Calculated properties

compound, symmetry, functional, computed band gap [eV]
Al3B5Sb5As3, P3m1, N12-SX, 0.0